First-principles data

Pd3Ge [Immm] | r2SCAN | lightness in the CIE L*a*b* color space 79 | colour parameter a* 2 | CIE 1976 b* coordinate 11 | CIELAB chroma C* 11
tetragonal Pd1 Zn1 Zr4 [I422] | r2SCAN | lightness in the CIE L*a*b* color space 81 | colour parameter a* 1 | CIE 1976 b* coordinate 4 | CIELAB chroma C* 5
Pd5Cu5Au2 [C2/m] | r2SCAN | lightness in the CIE L*a*b* color space 82 | colour parameter a* 1 | CIE 1976 b* coordinate 5 | CIELAB chroma C* 5
orthorhombic Ag1 Ba3 Pd1 [Cmcm] | r2SCAN | lightness in the CIE L*a*b* color space 73 | colour parameter a* -5 | CIE 1976 b* coordinate 16 | CIELAB chroma C* 17
monoclinic Ag1 Pd1 Zn2 [P2/m] | r2SCAN | lightness in the CIE L*a*b* color space 89 | colour parameter a* 2 | CIE 1976 b* coordinate 24 | CIELAB chroma C* 24
BaGa3Ge [I4mm] | r2SCAN | lightness in the CIE L*a*b* color space 81 | colour parameter a* 1 | CIE 1976 b* coordinate -3 | CIELAB chroma C* 3
orthorhombic Pd5 Sr2 Zn5 [Pmmm] | r2SCAN | lightness in the CIE L*a*b* color space 82 | colour parameter a* 2 | CIE 1976 b* coordinate 8 | CIELAB chroma C* 8
trigonal Ac1 Cu2 Ge2 Y1 [P-3m1] | r2SCAN | lightness in the CIE L*a*b* color space 74 | colour parameter a* 3 | CIE 1976 b* coordinate 10 | CIELAB chroma C* 11
monoclinic La1 Pd9 Zn3 [C2/m] | r2SCAN | lightness in the CIE L*a*b* color space 78 | colour parameter a* 1 | CIE 1976 b* coordinate 0.00 | CIELAB chroma C* 1
tetragonal Co1 Ga3 Ge1 Y1 [I4mm] | r2SCAN | lightness in the CIE L*a*b* color space 78 | colour parameter a* 1 | CIE 1976 b* coordinate 1 | CIELAB chroma C* 2
ZrCu2Zn9 [P6/mmm] | r2SCAN | lightness in the CIE L*a*b* color space 86 | colour parameter a* -2 | CIE 1976 b* coordinate 1 | CIELAB chroma C* 3
C15 EuRh2 | r2SCAN | lightness in the CIE L*a*b* color space 85 | colour parameter a* -1 | CIE 1976 b* coordinate 9 | CIELAB chroma C* 9
Nb12MoIn3 [Pmmm] | r2SCAN | lightness in the CIE L*a*b* color space 82 | colour parameter a* 1 | CIE 1976 b* coordinate 4 | CIELAB chroma C* 4
tetragonal Ni1 Ti1 Y1 [P4/nmm] | r2SCAN | lightness in the CIE L*a*b* color space 75 | colour parameter a* 0.00 | CIE 1976 b* coordinate 1 | CIELAB chroma C* 1
rhombohedral Co3 Fe4 [R3m] | r2SCAN | lightness in the CIE L*a*b* color space 79 | colour parameter a* 0.00 | CIE 1976 b* coordinate 2 | CIELAB chroma C* 2
cubic Hf1 In1 Ru2 [Fm-3m] | r2SCAN | lightness in the CIE L*a*b* color space 75 | colour parameter a* 6 | CIE 1976 b* coordinate 10 | CIELAB chroma C* 11